{"compound": "rhombohedral Cd5Zn2S6Se", "space_group": "No. 160", "system": "-1% [0001] uniaxial strain", "method": "GGA-PBEsol", "average electron effective mass [m₀]": 0.12}
{"compound": "TaFe6Cd", "space_group": "P4/mmm", "method": "PET-OMat-S (machine-learned potential)", "V/N [Å^3/atom]": 13.3}
{"compound": "rhombohedral ZnRhF6", "space_group": "No. 148", "method": "PBEsol+DMFT", "calculated band-gap energy [eV]": 1.01}
{"compound": "monoclinic AgCdGaTe3", "space_group": "No. 9", "method": "PET-OMAD-S+D3(BJ) (machine-learned potential)", "enthalpy of formation [eV/atom]": -0.16}
{"compound": "C6H3F3", "space_group": "C2/c", "method": "SCAN", "remark": "doubtful: it includes the strain energy of another functional's geometry", "enthalpy of formation [eV/atom]": -0.55}
{"compound": "CdSiP2", "space_group": "I-42d", "system": "-1.6% uniaxial strain along [110]", "method": "HSE", "calculated minimum direct energy gap [eV]": 2.080, "hole eff. mass (directional harmonic avg.) [m₀]": 0.311, "total energy per atom referenced to zero strain [meV/atom]": 1.914, "σ_uniaxial (tensile > 0) [GPa]": -1.814, "measured": "unstrained CdSiP2 (I-42d): smallest direct gap 2.65 eV (298 K); unstrained CdSiP2 (chalcopyrite, I-42d): hole mass 0.7 m_e"}
{"compound": "rhombohedral K2CdSnBr6", "space_group": "No. 146", "method": "AM05", "lowest ω_opt(Γ) (< 0 if imaginary) [cm-1]": 32.50}
{"compound": "orthorhombic PtNO2F6", "space_group": "No. 65", "method": "DFT-LDA", "magnetic moment per atom [Bohr magnetons per atom]": 0.08}
{"compound": "monoclinic Ba2BiTaO6", "system": "-0.75% [001] uniaxial strain", "method": "r²SCAN", "median optical transition energy [eV]": 7.111, "total energy per atom referenced to zero strain [meV/atom]": 0.515, "σ_uniaxial (tensile > 0) [GPa]": -1.281}
{"compound": "tetragonal CoAl8", "space_group": "No. 139", "method": "PET-OMat-S (machine-learned potential)", "lowest ω_opt(Γ) (< 0 if imaginary) [cm-1]": 86.03}
{"compound": "tetragonal K2MnBr4", "space_group": "No. 139", "method": "r²SCAN", "remark": "not the ground state", "enthalpy of formation [eV/atom]": -1.76}
{"compound": "CoCrS2Br2", "system": "sheet, -1% uniaxial strain along a shortest lattice vector", "method": "HSE", "E_vac − E_CBM [eV]": 5.24}
{"compound": "monoclinic Ga2Al6P6BiSb", "space_group": "No. 8", "system": "at 1.5 gigapascals", "method": "r²SCAN", "largest P–ligand distance in the first coordination shell [Å]": 2.405, "ΔV/V0 [%]": -1.900}
{"compound": "hexagonal Sc4GaC2Pb", "space_group": "No. 187", "method": "HSE", "C33 [GPa]": 210.8, "C44 [GPa]": 56.65, "isotropic Poisson ratio (VRH)": 0.214, "longitudinal acoustic velocity (polycrystalline average) [km s⁻¹]": 5.793, "polycrystalline shear wave velocity [km s⁻¹]": 3.492, "θD^el [K]": 438.8}
{"compound": "rhombohedral KNaSrCaI6", "space_group": "No. 146", "method": "TPSS", "remark": "doubtful: it includes the strain energy of another functional's geometry", "enthalpy of formation [eV/atom]": -1.68}
{"compound": "MnPt2PdCo2", "space_group": "P4mm", "method": "r²SCAN+rVV10", "remark": "doubtful; without LO-TO splitting", "highest phonon wavenumber at q = 0 (without LO–TO splitting) [cm-1]": 267}
{"compound": "rhombohedral Ga5Al2As4Sb3", "space_group": "No. 160", "method": "PET-OMAD-S (machine-learned potential)", "Hill-averaged shear modulus GH [GPa]": 32.04, "VRH Young's modulus [GPa]": 80.78, "C11 [GPa]": 102.2, "C12 [GPa]": 34.13, "C13 [GPa]": 29.83, "C33 [GPa]": 114.5}
{"compound": "orthorhombic Sc3Ni", "space_group": "No. 63", "system": "(001) plane strained biaxially by -4.5%, remaining dimensions unchanged", "method": "r²SCAN", "density of states within about 0.2 eV of the Fermi energy [states/eV per atom]": 1.113, "total energy per atom referenced to zero strain [meV/atom]": 46.64, "average of the two in-plane principal stresses (tension taken as positive) [GPa]": -8.505}
{"compound": "cubic MgHf3N", "space_group": "No. 221", "method": "PET-OMat-S (machine-learned potential)", "enthalpy of formation [eV/atom]": -0.69}
{"compound": "tetragonal Sc2CoIn8", "space_group": "No. 123", "method": "r²SCAN+rVV10", "enthalpy of formation [eV/atom]": -0.32}
{"compound": "rhombohedral Ba4IrSe6", "space_group": "No. 167", "method": "GGA-PBEsol", "calculated band-gap energy [eV]": 0.00}
{"compound": "1T-SnSe2", "method": "r²SCAN+D3(BJ)", "Hill-averaged shear modulus GH [GPa]": 19.84, "VRH Young's modulus [GPa]": 49.41, "isotropic Poisson ratio (VRH)": 0.245, "longitudinal acoustic velocity (polycrystalline average) [km s⁻¹]": 3.176, "polycrystalline shear wave velocity [km s⁻¹]": 1.846}
{"compound": "cubic MnFe15", "space_group": "No. 221", "method": "MEAM (force field)", "V/N [Å^3/atom]": 11.8}
{"compound": "tetragonal BaLaFeHfO6", "space_group": "No. 82", "method": "r²SCAN", "remark": "not the ground state", "V/N [Å^3/atom]": 13.2}
{"compound": "tetragonal Sc2Pt9Ga", "space_group": "No. 123", "method": "DFT-LDA", "enthalpy of formation [eV/atom]": -0.89}
{"compound": "orthorhombic MnAu2In", "space_group": "No. 47", "method": "PBEsol+SOC", "density of states within about 0.4 eV of the Fermi energy [states/eV per atom]": 0.520, "maximum site-projected spin moment [μB]": 3.737, "max. abs. orbital moment on a single atom [μB]": 0.018}
{"compound": "trigonal HfS2", "space_group": "No. 164", "system": "in the PtS2 lattice", "method": "BEEF-vdW", "remark": "doubtful: it relaxed to a cell whose proportions differ from the given one's by over 8%", "incompressibility [GPa]": 42}
{"compound": "trigonal GaBN2", "space_group": "No. 156", "method": "PET-MAD-S 1.6 (machine-learned potential)", "incompressibility [GPa]": 256}
{"compound": "orthorhombic Co5Ni3", "space_group": "No. 65", "system": "+1.5% [100] uniaxial strain", "method": "MEAM (force field)", "V/N [Å^3/atom]": 11.1}
{"compound": "cubic Cr4AgHgSe8", "space_group": "No. 216", "method": "HSE", "enthalpy of formation [eV/atom]": -0.70}
{"compound": "CaSc2FeO6", "space_group": "R-3", "method": "WC", "density of states within about 0.2 eV of the Fermi energy [states/eV per atom]": 0.575, "spin polarisation near the Fermi level [%]": -100, "maximum site-projected spin moment [μB]": 1.706}
{"compound": "Cd2SnS3", "space_group": "C2/m", "system": "Immm order", "method": "DFT-LDA", "density of states within about 0.4 eV of the Fermi energy [states/eV per atom]": 0.130}